Calculated properties

Nd3Os4Ge13 in #223 was studied in r2SCAN, where its formation energy equals -0.3 eV/atom.
ThSb3N in #11 was studied in r²SCAN+rVV10, where its formation energy equals -0.8 eV/atom.